Calculated properties

InGaZnO4 [P2/m], Ta on Ga's site, Ga and Zn ordered in rows, charge +2, atom: Zn with 4 O at 1.92 to 2.07 Å, 3.3 Å from the defect by r2SCAN ΔSCF (remark: such values missed their lab check, which had only other elements) -> ΔEB(Zn 2p) relative to the perfect crystal 0.93 eV, initial-state Zn 2p binding-energy shift with respect to the pristine crystal 0.96 eV, final-state contribution to the Zn 2p core-level shift relative to the perfect crystal -0.03 eV